crystal  symmetry  system  functional  remark  result
ZrN  Fm-3m  Br migration by the interstitial mechanism, at rest Br takes a site of N and pushes that atom out, under 1 bar each of HBr and H2, as if the solution stayed dilute and no compound formed  r2SCAN+rVV10 + harmonic transition-state theory on rescaled r2SCAN geometries and vibrations  not checked against measurements; the small cell strains the interstitial, raising its energy; the small cell strains the saddle, raising its energy  log10 permeability in atoms/(m·s) at 100 °C -148.1; log10 permeability in atoms/(m·s) at 400 °C -74.6; log10 permeability in atoms/(m·s) at 800 °C -40.5
Ti5Si3  #193  interstitial boron diffusion, in the fastest direction, along [001], under 1 bar each of B2H6 and H2, as if the solution stayed dilute and no compound formed  PBEsol + harmonic transition-state theory on rescaled r2SCAN geometries and vibrations  not checked against measurements; beyond the dilute limit, so only a formal value  log10 permeability in atoms/(m·s) at 100 °C 6.0; log10 permeability in atoms/(m·s) at 400 °C 15.6; log10 permeability in atoms/(m·s) at 800 °C 20.2
Re  #194  interstitial nitrogen diffusion, in the fastest direction, along [001], under 1 bar of N2, as if the solution stayed dilute and no compound formed  r2SCAN+rVV10 + harmonic transition-state theory on rescaled r2SCAN geometries and vibrations  the same calculation in r2SCAN missed its lab check on diffusivities  log10 permeability in atoms/(m·s) at 100 °C -9.4; log10 permeability in atoms/(m·s) at 400 °C 3.3; log10 permeability in atoms/(m·s) at 800 °C 9.3
CoSi  #198  interstitial bromine diffusion, on the way Br takes a site of Co and pushes that atom out, under 1 bar each of HBr and H2, as if the solution stayed dilute and no compound formed  PBEsol + harmonic transition-state theory on rescaled r2SCAN geometries and vibrations  not checked against measurements; the small cell strains the interstitial, raising its energy; the small cell strains the saddle, raising its energy; one saddle of the network is mostly a move of host atoms, with an assumed prefactor; an unconverged hop may be higher  log10 permeability in atoms/(m·s) at 100 °C -142.7; log10 permeability in atoms/(m·s) at 400 °C -71.8; log10 permeability in atoms/(m·s) at 800 °C -38.9
Ru  #194  interstitial sulfur diffusion, in the fastest direction, within the (001) plane, under 1 bar of S2, as if the solution stayed dilute and no compound formed  r2SCAN+rVV10 + harmonic transition-state theory on rescaled r2SCAN geometries and vibrations  not checked against measurements; the small cell strains the interstitial, raising its energy; the small cell strains the saddle, raising its energy  log10 permeability in atoms/(m·s) at 100 °C -40.2; log10 permeability in atoms/(m·s) at 400 °C -14.6; log10 permeability in atoms/(m·s) at 800 °C -2.7
HfB2  #191  interstitial chlorine diffusion, in the fastest direction, along [001], under 1 bar of Cl2, as if the solution stayed dilute and no compound formed  PBEsol + harmonic transition-state theory on rescaled r2SCAN geometries and vibrations  not checked against measurements  log10 permeability in atoms/(m·s) at 100 °C -156.5; log10 permeability in atoms/(m·s) at 400 °C -78.8; log10 permeability in atoms/(m·s) at 800 °C -42.8
VN  #187  interstitial fluorine diffusion, on the way F takes a site of N and pushes that atom out, in the fastest direction, nearly isotropic, under 1 bar each of HF and H2, as if the solution stayed dilute and no compound formed  r2SCAN+rVV10 + harmonic transition-state theory on rescaled r2SCAN geometries and vibrations  not checked against measurements; a lower path may have been missed  log10 permeability in atoms/(m·s) at 100 °C -100.3; log10 permeability in atoms/(m·s) at 400 °C -47.6; log10 permeability in atoms/(m·s) at 800 °C -23.1
WN  #221  interstitial bromine diffusion, at rest Br takes a site of N and pushes that atom out, under 1 bar each of HBr and H2, as if the solution stayed dilute and no compound formed  PBEsol + harmonic transition-state theory on rescaled r2SCAN geometries and vibrations  not checked against measurements; the lowest interstitial has a host atom off its site, which may take a high barrier to reach; in the undisturbed crystal it would dissolve less, bind to vacancies much more strongly and perhaps move faster; the small cell strains the interstitial, raising its energy; one saddle of the network is mostly a move of host atoms, with an assumed prefactor; a lower path may have been missed  log10 permeability in atoms/(m·s) at 100 °C -116.4; log10 permeability in atoms/(m·s) at 400 °C -57.3; log10 permeability in atoms/(m·s) at 800 °C -29.8
NiSi  #62  interstitial bromine diffusion, at rest Br takes a site of Si and pushes that atom out, in the fastest direction, along [010], under 1 bar each of HBr and H2, as if the solution stayed dilute and no compound formed  RPBE + harmonic transition-state theory on rescaled r2SCAN geometries and vibrations  not checked against measurements; the small cell strains the interstitial, raising its energy; the small cell strains the saddle, raising its energy; one saddle of the network is mostly a move of host atoms, with an assumed prefactor; reaching this path from the most stable site may cost more  log10 permeability in atoms/(m·s) at 100 °C -86.6; log10 permeability in atoms/(m·s) at 400 °C -40.4; log10 permeability in atoms/(m·s) at 800 °C -19.0
OsAl  #221  interstitial bromine diffusion, under 1 bar each of HBr and H2, as if the solution stayed dilute and no compound formed  r2SCAN + harmonic transition-state theory  not checked against measurements; the small cell strains the interstitial, raising its energy; the small cell strains the saddle, raising its energy  log10 permeability in atoms/(m·s) at 100 °C -116.8; log10 permeability in atoms/(m·s) at 400 °C -57.2; log10 permeability in atoms/(m·s) at 800 °C -29.5
ZrSi2  #63  interstitial chlorine diffusion, at rest Cl takes a site of Si and pushes that atom out, in the fastest direction, along [100], under 1 bar each of HCl and H2, as if the solution stayed dilute and no compound formed  PBEsol + harmonic transition-state theory on rescaled r2SCAN geometries and vibrations  not checked against measurements; one saddle of the network is mostly a move of host atoms, with an assumed prefactor; reaching this path from the most stable site may cost more  log10 permeability in atoms/(m·s) at 100 °C -63.8; log10 permeability in atoms/(m·s) at 400 °C -27.7; log10 permeability in atoms/(m·s) at 800 °C -10.9
V2N  P-31m  C migration by the interstitial mechanism, on the way C takes a site of N and pushes that atom out, in the fastest direction, along [001], under 1 bar each of CH4 and H2, as if the solution stayed dilute and no compound formed  RPBE + harmonic transition-state theory on rescaled r2SCAN geometries and vibrations  not checked against measurements; the lowest interstitial has a host atom off its site, which may take a high barrier to reach; in the undisturbed crystal it would dissolve less, bind to vacancies more strongly and perhaps move faster; one saddle of the network is mostly a move of host atoms, with an assumed prefactor; beyond the dilute limit, so only a formal value  log10 permeability in atoms/(m·s) at 800 °C 11.1
CoSi2  #225  interstitial phosphorus diffusion, at rest P takes a site of Co and pushes that atom out, under 1 bar of P2, as if the solution stayed dilute and no compound formed  PBEsol + harmonic transition-state theory on rescaled r2SCAN geometries and vibrations  not checked against measurements; reaching this path from the most stable site may cost more  log10 permeability in atoms/(m·s) at 100 °C -15.3; log10 permeability in atoms/(m·s) at 400 °C -0.5; log10 permeability in atoms/(m·s) at 800 °C 6.5
Ti2CN  #141  interstitial chlorine diffusion, at rest Cl takes a site of C and pushes that atom out, in the fastest direction, along [001], under 1 bar of Cl2, as if the solution stayed dilute and no compound formed  r2SCAN+rVV10 + harmonic transition-state theory on rescaled r2SCAN geometries and vibrations  not checked against measurements; the lowest interstitial has a host atom off its site, which may take a high barrier to reach; in the undisturbed crystal it would dissolve less, bind to vacancies much more strongly and perhaps move faster; the small cell strains the interstitial, raising its energy; the small cell strains the saddle, raising its energy; a lower path may have been missed; reaching this path from the most stable site may cost more  log10 permeability in atoms/(m·s) at 100 °C -129.8; log10 permeability in atoms/(m·s) at 400 °C -64.3; log10 permeability in atoms/(m·s) at 800 °C -33.9
IrO2  #136  interstitial chlorine diffusion, at rest Cl takes a site of O and pushes that atom out, in the fastest direction, along [001], under 1 bar of Cl2, as if the solution stayed dilute and no compound formed  PBEsol + harmonic transition-state theory on rescaled r2SCAN geometries and vibrations  not checked against measurements; one saddle of the network is mostly a move of host atoms, with an assumed prefactor; an unconverged hop may be higher; a lower path may have been missed; reaching this path from the most stable site may cost more  log10 permeability in atoms/(m·s) at 100 °C -66.3; log10 permeability in atoms/(m·s) at 400 °C -29.0; log10 permeability in atoms/(m·s) at 800 °C -11.7
Ti2AlC  #194  interstitial fluorine diffusion, in the fastest direction, within the (001) plane, under 1 bar of F2, as if the solution stayed dilute and no compound formed  r2SCAN+rVV10 + harmonic transition-state theory on rescaled r2SCAN geometries and vibrations  not checked against measurements; one saddle of the network is mostly a move of host atoms, with an assumed prefactor; beyond the dilute limit, so only a formal value  log10 permeability in atoms/(m·s) at 100 °C 49.4; log10 permeability in atoms/(m·s) at 400 °C 35.5; log10 permeability in atoms/(m·s) at 800 °C 29.2